| Compound | Space group | System | Theory | Remark | Result |
|---|---|---|---|---|---|
| RuPtO4 | Cmmm | (001)-plane biaxial strain: -1.2% | HISS | - | strain energy per atom 4.865 meV/atom; mean in-plane stress σ_∥ (positive = tensile) -6.377 GPa |
| hexagonal Ni3In | - | +4.5% biaxial strain in (11-20), no Poisson relaxation | HISS | doubtful | strain energy per atom -4.719 meV/atom; mean in-plane stress σ_∥ (positive = tensile) 5.515 GPa |
| KRbMg3GeP4 | P2 | [001] axis strained by +2.4%, remaining dimensions unchanged | PET-MAD-S 1.6+D3(BJ) (machine-learned potential) | - | strain energy per atom 1.746 meV/atom; tension-positive uniaxial stress 0.901 GPa |
| MgCd5S6 | Cm | (010)-plane biaxial strain: -1.2% | WC | - | strain energy per atom 1.890 meV/atom; mean in-plane stress σ_∥ (positive = tensile) -1.019 GPa |
| Sr4Ti3O10 | I4/mmm | +0.5% biaxial strain in the (001) plane | DFT-r2SCAN | - | strain energy per atom 0.645 meV/atom; mean in-plane stress σ_∥ (positive = tensile) 1.621 GPa |
| SiO2 | P6_322 | +2.4% [0001] uniaxial strain | DFT-r2SCAN | - | strain energy per atom 6.425 meV/atom; tension-positive uniaxial stress 5.557 GPa |
| LaBiAl2O6 | Imm2 | +3% [100] uniaxial strain | DFT-r2SCAN | - | strain energy per atom 8.993 meV/atom; tension-positive uniaxial stress 8.572 GPa |
| VIr2Zn | P4/mmm | +1% biaxial strain in the (001) plane | PET-OMat-S (machine-learned potential) | - | strain energy per atom 2.047 meV/atom; mean in-plane stress σ_∥ (positive = tensile) 2.137 GPa |
| SrCu2O2 | I4_1/amd | +1.6% [110] uniaxial strain | CHGNet 0.3.0 (machine-learned potential) | - | strain energy per atom 0.581 meV/atom; tension-positive uniaxial stress 0.805 GPa |
| In4Se3S | R3m | +1% uniaxial strain along [11-20] | rVV10 | - | strain energy per atom 0.462 meV/atom; tension-positive uniaxial stress 0.490 GPa |
| Ba3As2P4N8O6 | P-1 | -1.2% [001] uniaxial strain | DFT-PBEsol | - | strain energy per atom 0.910 meV/atom; tension-positive uniaxial stress -1.785 GPa |
| EuGe2-type BaSi2 | - | [0001] axis strained by +2.4%, remaining dimensions unchanged | OFR2 | doubtful | strain energy per atom 2.631 meV/atom |
| NaYAs2O7 | C2 | +2% [100] uniaxial strain | DFT-r2SCAN | - | strain energy per atom 1.565 meV/atom; tension-positive uniaxial stress 1.735 GPa |
| Ba2LaNbO6 | C2/m | +1% uniaxial strain along [100] | DFT-r2SCAN | - | strain energy per atom 0.795 meV/atom; tension-positive uniaxial stress 1.543 GPa |
| Cs2SnCl2I2 | I4/mmm | (100)-plane biaxial strain: +0.8% | PET-OMAD-S+D3(BJ) (machine-learned potential) | - | strain energy per atom 0.649 meV/atom; mean in-plane stress σ_∥ (positive = tensile) 0.325 GPa |
| ordered Cd0.2Hg0.8Se0.2Te0.8 | R3m | (11-20)-plane biaxial strain: +1.5% | DFT-HSE06 | - | strain energy per atom 3.307 meV/atom; mean in-plane stress σ_∥ (positive = tensile) 1.052 GPa |